First-principles data

At the r2SCAN level, CrAlZnS4 (Imma) shows a Pugh ratio (K/G) of 1.91, a speed of sound (longitudinal) of 6.68 km/s, a S-wave velocity V_S of 3.71 km/s, an average speed of sound of 4.13 km/s, a Debye temperature of 470 K and a lower limit of lattice thermal conductivity of 1.1 W/(m·K).
At the r2SCAN level, Zn5RhY6 (Cmmm) (remark: metallic, and in good metals electrons carry most of the heat) shows a Pugh ratio (K/G) of 1.94, a speed of sound (longitudinal) of 4.48 km/s, a S-wave velocity V_S of 2.47 km/s, an average speed of sound of 2.76 km/s, a Debye temperature of 293 K and a lower limit of lattice thermal conductivity of 0.67 W/(m·K).
At the r2SCAN level, TiNbMnFe (F-43m) (remark: metallic, and in good metals electrons carry most of the heat) shows a Pugh ratio (K/G) of 2.03, a speed of sound (longitudinal) of 6.83 km/s, a S-wave velocity V_S of 3.72 km/s, an average speed of sound of 4.15 km/s, a Debye temperature of 519 K and a lower limit of lattice thermal conductivity of 1.4 W/(m·K).
According to r2SCAN, Sc2Ba2O5 (C2/c) has a Pugh ratio (K/G) of 2.40, a speed of sound (longitudinal) of 4.69 km/s, a S-wave velocity V_S of 2.43 km/s, an average speed of sound of 2.72 km/s, a Debye temperature of 311 K and a lower limit of lattice thermal conductivity of 0.78 W/(m·K).
At the r2SCAN level, ZnNi3Ti2 (P-3m1) (remark: metallic, and in good metals electrons carry most of the heat) shows a Pugh ratio (K/G) of 3.06, a speed of sound (longitudinal) of 5.80 km/s, a S-wave velocity V_S of 2.77 km/s, an average speed of sound of 3.11 km/s, a Debye temperature of 397 K and a lower limit of lattice thermal conductivity of 1.2 W/(m·K).
At the r2SCAN level, Zn5TiZr4 (P4/mmm) (remark: metallic, and in good metals electrons carry most of the heat) shows a Pugh ratio (K/G) of 2.15, a speed of sound (longitudinal) of 5.16 km/s, a S-wave velocity V_S of 2.77 km/s, an average speed of sound of 3.09 km/s, a Debye temperature of 353 K and a lower limit of lattice thermal conductivity of 0.88 W/(m·K).
At the r2SCAN level, Ti2TaAl (P4/mmm) (remark: metallic, and in good metals electrons carry most of the heat) shows a Pugh ratio (K/G) of 2.20, a speed of sound (longitudinal) of 5.11 km/s, a S-wave velocity V_S of 2.72 km/s, an average speed of sound of 3.04 km/s, a Debye temperature of 352 K and a lower limit of lattice thermal conductivity of 0.89 W/(m·K).
According to r2SCAN, Hf3In4 (P4/mbm) (remark: metallic, and in good metals electrons carry most of the heat) has a Pugh ratio (K/G) of 2.11, a speed of sound (longitudinal) of 3.74 km/s, a S-wave velocity V_S of 2.01 km/s, an average speed of sound of 2.25 km/s, a Debye temperature of 234 K and a lower limit of lattice thermal conductivity of 0.53 W/(m·K).
At the r2SCAN level, PbZnYb (P63mc) (remark: metallic, and in good metals electrons carry most of the heat) shows a Pugh ratio (K/G) of 1.54, a speed of sound (longitudinal) of 3.07 km/s, a S-wave velocity V_S of 1.81 km/s, an average speed of sound of 2.01 km/s, a Debye temperature of 207 K and a lower limit of lattice thermal conductivity of 0.45 W/(m·K).
At the r2SCAN+U level, Co2Ge3O8 (C2/m) shows a Pugh ratio (K/G) of 2.84, a speed of sound (longitudinal) of 6.62 km/s, a S-wave velocity V_S of 3.24 km/s, an average speed of sound of 3.64 km/s, a Debye temperature of 496 K and a lower limit of lattice thermal conductivity of 1.5 W/(m·K).
According to r2SCAN, Pt7Mg4Si6 (Im-3m) (remark: metallic, and in good metals electrons carry most of the heat) has a Pugh ratio (K/G) of 1.85, a speed of sound (longitudinal) of 5.16 km/s, a S-wave velocity V_S of 2.89 km/s, an average speed of sound of 3.22 km/s, a Debye temperature of 386 K and a lower limit of lattice thermal conductivity of 0.99 W/(m·K).
At the r2SCAN level, RbScSe2O6 (P63mc) shows a Pugh ratio (K/G) of 1.61, a speed of sound (longitudinal) of 4.35 km/s, a S-wave velocity V_S of 2.54 km/s, an average speed of sound of 2.82 km/s, a Debye temperature of 327 K and a lower limit of lattice thermal conductivity of 0.80 W/(m·K).
At the r2SCAN+U level, W2MgO6 (Pmn21) shows a Pugh ratio (K/G) of 1.72, a speed of sound (longitudinal) of 5.67 km/s, a S-wave velocity V_S of 3.24 km/s, an average speed of sound of 3.60 km/s, a Debye temperature of 474 K and a lower limit of lattice thermal conductivity of 1.3 W/(m·K).
According to r2SCAN, BiCu2O2(PO4) (Pnma) has a Pugh ratio (K/G) of 2.33, a speed of sound (longitudinal) of 5.16 km/s, a S-wave velocity V_S of 2.70 km/s, an average speed of sound of 3.02 km/s, a Debye temperature of 393 K and a lower limit of lattice thermal conductivity of 1.1 W/(m·K).
At the r2SCAN+rVV10 level, SnInCuSe4 (I-4) shows a Pugh ratio (K/G) of 1.91, a speed of sound (longitudinal) of 3.36 km/s, a S-wave velocity V_S of 1.86 km/s, an average speed of sound of 2.07 km/s, a Debye temperature of 208 K and a lower limit of lattice thermal conductivity of 0.45 W/(m·K).
At the r2SCAN level, ZrSiP2 (Pm) (remark: metallic, and in good metals electrons carry most of the heat) shows a Pugh ratio (K/G) of 1.37, a speed of sound (longitudinal) of 7.30 km/s, a S-wave velocity V_S of 4.44 km/s, an average speed of sound of 4.91 km/s, a Debye temperature of 568 K and a lower limit of lattice thermal conductivity of 1.4 W/(m·K).